When the gas-phase ion-pair formation e⁻ + SiClI → SiI⁺ + Cl⁻ + e⁻ is calculated with CCSD(T)//ωB97X-D3(BJ) (remark: not checked against measurements), the 0 K thermochemical limit for the reaction is 7.90 eV.

When the reaction Co(CH3CH(CH3)NCHCHNC(CH3)CH3)(iPr-dad)* → Co(iPr-dad)* + CH3CH(CH3)NCHCHNC(CH3)CH3* on Al/Co-terminated CoAl(110) (iPr-dad: 1,4-diisopropyl-1,4-diazabutadiene) is calculated with harmonic transition-state theory on r²SCAN+rVV10//rev-vdW-DF2 (remark: the same calculation in rev-vdW-DF2 missed its lab check on barriers; the program warned about an electronic state; the energy of spin polarization is rev-vdW-DF2's; the barrier may be far too high, as the path may not begin at the reactant's lowest pose; the slab's lower magnetic state isn't used), the log10 of the rate constant of the forward reaction in s⁻¹ at 200 °C is -4.9, the log10 of the rate constant of the forward reaction in s⁻¹ at 300 °C is -1.8 and the log10 of the rate constant of the forward reaction in s⁻¹ at 400 °C is 0.4.

When the reaction CH2CHOH* → CH2COH* + H* on Rh(111) is calculated with rev-vdW-DF2 (remark: not checked against measurements), the ΔE of reaction with adsorbates at infinite separation is -0.26 eV.

When an O atom (of a hydroxyl; neighbours Zn at 1.99 Å (which has 4 O), Zn at 2.19 Å (5 O), In at 2.28 Å (6 O); H at 0.969 Å; 0.97 Å from the defect) at interstitial H (charge -1; as a hydroxyl; nearest metals Zn at 2.4 Å, Zn at 2.5 Å, In at 2.7 Å, Zn at 2.8 Å and Zn at 3.3 Å) in amorphous In-Ga-Zn-O (In:Ga:Zn = 1:1:2) is calculated with r²SCAN ΔSCF (remark: a learned potential made the glass; metals trap two of the electrons, and in HSE06 such forms are almost never as stable as charge +1; includes a lasting rearrangement of the glass; without the cell's charged background, about 0.2 eV higher per unit of positive charge), the E_B(O 1s) − ⟨E_B(O 1s, defect-free film)⟩ is 1.70 eV.

We ran r²SCAN on an O atom (bonded to 1 In, 1 Ga and 1 Zn at 1.83 to 2.11 Å) in amorphous In-Ga-Zn-O (In:Ga:Zn = 2:2:1) (defect-free, melt-quenched sample 8) (remark: such values missed their lab check; a learned potential made the glass) and found that its ¹⁷O quadrupolar coupling constant C_Q is 3.26 MHz and its quadrupolar asymmetry is 0.82.

We ran r²SCAN+rVV10 on rescaled r²SCAN geometries on the bound vacancy–oxygen pair in Ag (Fm-3m, #225) (O coordinated by 4 Ag, vacancy formation energy included, O referenced to gas-phase O2) (remark: not checked against measurements) and found that its solution energy without ZPE correction is 0.43 eV and its impurity solution energy after r2SCAN zero-point correction is 0.42 eV.

When the aqueous cleavage of the Sc-N bond of Sc(OH)2(H2O)-NHSc(OH)2(H2O) (a cluster model of ScN) by H2O2 (keeping its O-O bond) (3 additional explicit water molecules, 1 M etchant, alternative to the lowest pathway found, incoming group binds to the metal first) is calculated with r²SCAN-D4/SMD//B3LYP-D4 (remark: this method missed its lab check; the metal has fewer neighbors than in many solids, so may react far more easily than its film; the metal may hold too few waters; ωB97M-V's barriers on metals are below measured ones; forms with a further bridge, which can be much lower, were left out), the ΔG‡ at 25 °C (maximum rise in G from the reactants or any prior minimum) is 47.2 kJ/mol.

We ran optB88-vdW//rev-vdW-DF2 on CO adsorbed on Al/Ni-terminated NiAl(110) precovered with 4.3 CO per nm² (0.94 nm² cell) (remark: the same calculation in rev-vdW-DF2 missed its lab check on clean surfaces) and found that its adsorbate binding energy (negative = attractive) is -1.20 eV and its weakening of adsorption relative to the clean surface (positive if weaker) is 0.03 eV.

We ran HSE06-D3(BJ)//r²SCAN+rVV10 on the etch step (*O)2SiF2 + COF2(g) → (*O)SiF3 + *OCOF (COF2 breaking the Si-O back bond) on amorphous SiO2 with 4.1 F per nm² (at the Si that starts bonded to F at 1.56, F at 1.58, O at 1.60 and O at 1.61 Å, whose 1.61 Å bond breaks, 1.45 nm² cell) (remark: r2SCAN+rVV10 missed its lab check on barriers; one patch of a glass that a learned potential made; one site of one small amorphous model; the surface is metastable, as it has a lower form) and found that its activation energy E_a with respect to the adsorbed reactant state is 1.98 eV, its transition-state energy relative to the separated reactants is 1.68 eV, its back-reaction barrier is 1.75 eV and its largest energy rise from any state to a later one on the reaction profile (overall barrier) is 1.98 eV.

When Si_Rh–V_Rh defect complex in Rh2Si (Pnma, #62) is calculated with RPBE + transition-state theory with r²SCAN vibrations (remark: the same calculation in r2SCAN missed its lab check on diffusion in compounds), the base-10 logarithm of the c-axis defect diffusivity in cm²/s at 300 °C is -10.8.

When gaseous AsBr⁻ (doublet, anion of: arsenic monobromide) is calculated with ωB97X-D3(BJ), the As-Br internuclear distance is 2.425 Å.

When the aqueous cleavage of the Si-O bond of Si(OH)F2-OSiH3 (a cluster model of SiO2) by acetic acid (3 further explicit waters, etchant at 1 mol/L, associative path) is calculated with ωB97M-V/SMD//B3LYP-D4 (remark: this method missed its lab check), the ΔG‡ at 25 °C (maximum rise in G from the reactants or any prior minimum) is 72.8 kJ/mol, the log₁₀(k_TST/s⁻¹) per bond (25 °C, [etchant] = 1 M) is 0.0 and the log_10 of the per-bond second-order Eyring rate constant (M⁻¹ s⁻¹) at 25 °C in the dilute limit is 0.0.

We ran r²SCAN on r²SCAN+rVV10 geometries on the reaction Si-O + H2O → Si-OH + H-O of one molecule with one Si-O bond in amorphous Al2SiO5 (at one 1.6 Å bond picked as typical, with the attacked Si bonded to 4 O, and the leaving O to 2 Si at an angle of 137° to the bond) (remark: the same calculation in r2SCAN+rVV10 missed its lab check on reaction energies; a learned potential made the glass; other bonds change too; the search is unsure in glasses with a metal; the attacked bond doesn't fully break) and found that its energy of reaction from the separated gas molecule and glass, negative when energetically favored is 1.00 eV.

When a hydrogen interstitial defect adjacent to barium incorporated on the hafnium sublattice in m-HfO2 (charge -3, C1 symmetry, local vibrational mode: the 2nd highest of 3) is calculated with r²SCAN (remark: may depend on the cell's size and k-points), the proportion of the vibrational mode's kinetic energy localised on the hydrogen of the defect is 0.96.

We ran DD-RSH-CAM on arsenic incorporated on the tantalum sublattice in B-Ta2O5 and found that its nearest-neighbour As–O distance, charge state +2 is 1.70 Å, its displacement of As from the lattice site in charge state +2 is 0.20 Å, its nearest-neighbour As–O distance, charge state +1 is 1.79 Å, its displacement of As from the lattice site in charge state +1 is 0.24 Å, its nearest-neighbour As–O distance, charge state 0 is 1.74 Å and its displacement of As from the lattice site in charge state 0 is 0.13 Å.

We ran rev-vdW-DF2//PBE0-D3(BJ) on the gas-phase reaction CH2CHNCH2 → CH2NH + C2H2 (remark: not checked against measurements) and found that its Δ_rH(298 K) is 172.3 kJ/mol.

We ran harmonic transition-state theory on optB88-vdW//rev-vdW-DF2 on the reaction SiHOC(CH3)(CHC(CH3)(O))* → SiOC(CH3)(CHC(CH3)(O))* + H* on Ru(0001) (remark: the same calculation in rev-vdW-DF2 missed its lab check on barriers) and found that its log10 of the rate constant of the forward reaction in s⁻¹ at 200 °C is 11.1, its log10 of the rate constant of the forward reaction in s⁻¹ at 300 °C is 11.5, its log10 of the rate constant of the forward reaction in s⁻¹ at 400 °C is 11.8 and its log10 of the reverse rate constant in s⁻¹ at 300 °C, per site at unit coverages is 10.4.

When interstitial B at the metastable form of the coincidence interface of RuAl(110) with O-terminated α-quartz SiO2(0001) (one solute atom per 1.26 nm², with SiO2 strained 1.1% and -1% to fit a 10:6 surface-cell match at 0° rotation) is calculated with RPBE (remark: the same calculation in r2SCAN missed its lab check; an idealized interface, with no sites tried inside the SiO2; the partner has distorted; the clean interface may be only metastable; the host has moments that may be an artifact; the interface was relaxed in a higher electronic state; the conductor would break within itself first; the fracture surfaces are metastable; the bare oxygen-rich face may have a lower form), the ΔW_sep per solute atom (Rice-Wang), solute on the RuAl fracture surface, negative for embrittlement is -0.15 eV.

We ran scalar-relativistic r²SCAN on an isolated neutral Kr–Ru atom pair (lowest-energy state found, ratio of the interatomic potential to the unscreened nuclear repulsion) (remark: not checked against measurements) and found that its screening function χ at an internuclear separation of 0.3 Å is 0.128, its screening function χ at an internuclear separation of 0.4 Å is 0.0808, its screening function χ at an internuclear separation of 0.45 Å is 0.0651, its screening function χ at an internuclear separation of 0.5 Å is 0.0515, its screening function χ at an internuclear separation of 0.6 Å is 0.0338 and its screening function χ at an internuclear separation of 0.7 Å is 0.0235.

We ran r²SCAN on an O atom (bonded to 1 In, 1 Ga and 1 Zn at 1.86 to 2.15 Å) in amorphous In-Ga-Zn-O (In:Ga:Zn = 1:3:6) (defect-free, melt-quenched sample 1) (remark: such values missed their lab check; a learned potential made the glass) and found that its ¹⁷O quadrupolar coupling constant C_Q is 4.05 MHz and its quadrupolar asymmetry is 0.78.

We ran rev-vdW-DF2 on an ordered monolayer of the carboxylic acid C5H10O2 (R-COOH → RCOO* + ½ H2, R = butyl) on pristine TiN(100) (coverage 3.2 molecules nm⁻², 2 per surface cell) (remark: not checked against measurements) and found that its grafting energy per molecule from the vapour onto the ungrafted surface (favourable when negative) is -2.55 eV, its area-normalised energy of reaction between the uncoated substrate and the vapour (negative when exothermic) is -8.2 eV/nm² and its substrate work function before coating is 3.19 eV.

When an O atom (bonded to 1 In and 3 Zn; 2.65 Å from the defect) at interstitial H (charge +1; as a hydroxyl; nearest metals Zn at 2.3 Å, Zn at 2.3 Å, Zn at 2.5 Å, Zn at 2.5 Å and In at 2.6 Å) in In-Zn-O in the amorphous phase (In:Zn at. ratio 1:3) is calculated with LAK on r²SCAN geometries (remark: such values missed their lab check; a learned potential made the glass), the ¹⁷O quadrupolar coupling constant C_Q is 2.84 MHz.

We ran r²SCAN on carbon incorporated on the oxygen sublattice in monoclinic Ga2O3 (defect charge -2, O site with CN = 4, host d(O–Ga) = 1.87–2.07 Å) (remark: such values missed their lab check) and found that its initial-state O 1s core-level binding energy shift relative to the pristine crystal for an atom 2.7 Å from the defect center is -1.24 eV, its ΔE_B(O 1s) relative to the perfect crystal (initial state, mean of 2 atoms 2.8 Å from the defect centre) is -1.42 eV, its ΔE_B(O 1s) relative to the perfect crystal (initial state, mean of 4 atoms 3.0 Å from the defect centre) is -0.92 eV, its ΔE_B(O 1s) relative to the perfect crystal (initial state, mean of 2 atoms 3.1 Å from the defect centre) is -0.86 eV and its ΔE_B(O 1s) relative to the perfect crystal (initial state, mean of 2 atoms 3.2 Å from the defect centre) is -0.94 eV.

When gaseous AlMe2(vinyl) (name: dimethyl(vinyl)aluminium) is calculated with B2GP-PLYP-D3(BJ)//ωB97X-D3(BJ) (remark: not checked against measurements; the ion is at best metastable), the EA_adiab is -0.02 eV and the anion vertical detachment energy is 0.67 eV.

We ran rev-vdW-DF2 on surface-bound SiI3OCH3 on silicon-terminated TaSi2(10-12) and found that its ΔE_ZPE upon adsorption is 0.01 eV, its net atoms-in-molecules (AIM) charge of the adsorbate is -0.02 e, its ΔWF on adsorption, 1.53 nm² per adsorbate is -0.53 eV and its maximum harmonic vibrational wavenumber of the adsorbate is 3033 1/cm.

When the gas-phase reaction GeH3(OMe) → GeH4 + HCHO is calculated with ωB97M(2)//PBE0-D3(BJ) (remark: not checked against measurements; a structure keeps a stray imaginary mode), the single-step barrier height in enthalpy at 298 K is 286.4 kJ/mol.

We ran LDA on Sn-alloyed anatase TiO2 with 1 Sn on the Ti sublattice per 8 formula units ((101) film, -2% epitaxial strain, Cm phase) (remark: not checked against measurements) and found that its strain energy E_strain relative to the zero-stress cell is 24.0 meV per formula unit and its mean of the two in-plane principal stresses (tension taken as positive) is -5.5 GPa.

When a nickel interstitial defect adjacent to a substitutional aluminum dopant in Si (charge 0, spin 1/2, about Cs symmetry, nucleus: Ni with 5 Si at 2.31 to 2.38 Å and 1 Al at 2.36 Å, part of the defect and with the most spin) is calculated with HSE06, the spin-up minus spin-down electron count in the atom's Voronoi cell is 0.466 electrons, the net p-electron spin within the atom's projector augmented-wave sphere is -0.002 electrons and the d contribution to the site's PAW-sphere spin magnetisation is 0.497 electrons.

We ran DD-PBE0 on HSE06 geometries on copper incorporated on the zirconium sublattice in monoclinic ZrO2 (charge +1, spin 1, about C1 symmetry, nucleus: Cu with 4 O at 1.80 to 1.84 Å, part of the defect, 1.84 Å from the atom with the most spin) (remark: a lower, rearranged state exists) and found that its spin-up minus spin-down electron count in the atom's Voronoi cell is 0.011 electrons.

When the gas-phase reaction Co(iPr-amd)2 + H2 → CoH(iPr-amd) + HiPr-amd (iPr-amd: N,N'-diisopropylacetamidinato) is calculated with PBE0-D3(BJ) (remark: not checked against measurements), the ΔH_rxn at 298 K is 133.0 kJ/mol and the entropy of reaction, ΔS_rxn (T = 298 K, P = 1 bar) is 88 J/(mol K).

When calcium incorporated on the silicon sublattice in 4H-SiC (4H, Si(k) site, q = -2, defect concentration 1×10²⁰ cm⁻³, free-carrier scattering neglected, directionally averaged) is calculated with r²SCAN + T-matrix and Boltzmann transport (remark: this method missed its lab check on dopants that give free carriers), the lattice thermal conductivity κ_L at 300 K in the mass-only approximation for defect scattering is 371 W/m-K.

We ran ωB97M-V//ωB97X-D3(BJ) on the product complex of the gas-phase reaction CoCp2 + Si(NH2)4 → Co(NHSi(NH2)3)Cp + CpH (doublet; second reactant: a molecular model of an amino group; surface modeled: silicon nitride) (remark: not checked against measurements) and found that its enthalpy relative to the separated reactants at 298 K is 54.6 kJ/mol.